First-principles data

[HSE06 on r2SCAN geometries] low-density a-InGaZnO₄ (ρ = 5.53 g/cm³), O atom (bonded to 1 Ga and 3 Zn; 3.28 Å from the defect) at an O vacancy (charge +2; the missing O was bonded to 2 In and 1 Ga; nearest metals In at 2.1 Å, In at 2.5 Å, Ga at 2.6 Å, Ga at 3.2 Å and Zn at 3.6 Å) (remark: such values missed their lab check; a learned potential made the glass; includes a lasting rearrangement of the glass): ¹⁷O quadrupole coupling constant (C_Q) = -2.75 MHz